Crystal; Case; Functional; Remark; Dissociation energy D_0 [eV]
gas-phase elimination of atomic fluorine from CH2FCl⁺ yielding CH2Cl⁺; -; ωB97M-V//ωB97X-D3(BJ); not checked against measurements; 1.88
gas-phase dissociation Ti(NHMe)(OMe)3⁻ → Ti(NHMe)(OMe)2 + OCH3⁻; -; ωB97M-V//ωB97X-D3(BJ); not checked against measurements; 2.90
the gas-phase dissociation RhCp(C4H6)⁺ → RhCp + 1,3-C4H6⁺; ligand: butadiene; ωB97M-V//ωB97X-D3(BJ); not checked against measurements; 5.03
the gas-phase dissociation Ru(OAc)3⁺ → Ru(OAc)2⁺ + OAc; -; ωB97M-V//ωB97X-D3(BJ); not checked against measurements; 3.11
gas-phase dissociation In(tBu)3⁻ → In(tBu)2 + tBu⁻; -; ωB97M-V//ωB97X-D3(BJ); not checked against measurements; 2.92
gas-phase dissociation PH2(OSiMe3)⁺ → PH(OSiMe3)⁺ + H; -; ωB97M-V//ωB97X-D3(BJ); not checked against measurements; 2.23
gas-phase dissociation InMe(NMe2)2⁻ → In(NMe2)2 + CH3⁻; -; ωB97M-V//ωB97X-D3(BJ); not checked against measurements; 3.21
gas-phase dissociation PHEt⁻ → PH⁻ + C2H5; -; ωB97M-V//ωB97X-D3(BJ); not checked against measurements; 2.76